First-principles data

PbCa2NP [P4/mmm, no. 123]
functional: LDA (VWN)
DOS within ~0.2 eV of E_F: 0.232 states/eV per atom

CeIrSn3 [I4mm]
functional: HISS
DOS within ~0.2 eV of E_F: 0.231 states/eV per atom
DOS spin polarization near E_F: -0.04 %
largest atomic spin magnetic moment: 1.011 μB

Pt5ZnP [P4/mmm], at 5 GPa
functional: r2SCAN
DOS within ~0.2 eV of E_F: 0.411 states/eV per atom

Ca2PdZn2 [Immm, no. 71]
functional: MS-B86bl
DOS within ~0.2 eV of E_F: 0.555 states/eV per atom

TaPt2S4Te2 [C2/m, no. 12], +1.5% biaxial strain in the (001) plane
functional: BEEF-vdW
DOS within ~0.2 eV of E_F: 0.587 states/eV per atom

MgRh2CoC [P4/mmm, no. 123]
functional: LDA
DOS within ~0.2 eV of E_F: 0.822 states/eV per atom
largest atomic spin magnetic moment: 0.000 μB

PdGaSn [R3m]
functional: r2SCAN
DOS within ~0.2 eV of E_F: 0.386 states/eV per atom
average Fermi velocity: 7.823 10⁵ m/s

RuO2 [P42/mnm]
functional: HSE06
DOS within ~0.2 eV of E_F: 0.174 states/eV per atom

NiCu5Sn2 [Pmm2]
functional: HSE06
DOS within ~0.2 eV of E_F: 0.241 states/eV per atom

Cd3PbTe4 [Pm-3m, no. 221]
functional: r2SCAN
DOS within ~0.2 eV of E_F: 0.220 states/eV per atom
G_H: 23.34 GPa
VRH-averaged elastic modulus E: 60.56 GPa
elastic constant C11: 89.46 GPa
elastic constant C12: 29.92 GPa
elastic constant C44: 19.82 GPa

PtPd2Al [P4/mmm, no. 123], on the lattice of PtPd2In
functional: LAK
DOS within ~0.2 eV of E_F: 0.815 states/eV per atom
average Fermi velocity: 3.594 10⁵ m/s

LaCoAlGa [Cmc21, no. 36]
functional: PBEsol
DOS within ~0.2 eV of E_F: 0.442 states/eV per atom

TiNi4Cd3 [I4/mmm]
functional: PBEsol
DOS within ~0.2 eV of E_F: 0.548 states/eV per atom

La2GaAl2Pb [P-6m2, no. 187]
functional: optB88-vdW
DOS within ~0.2 eV of E_F: 0.452 states/eV per atom

Ta7Ge [Pm-3, no. 200]
functional: WC
DOS within ~0.2 eV of E_F: 0.776 states/eV per atom

CoCuSn6 [R-3, no. 148]
functional: HSE06
DOS within ~0.2 eV of E_F: 0.454 states/eV per atom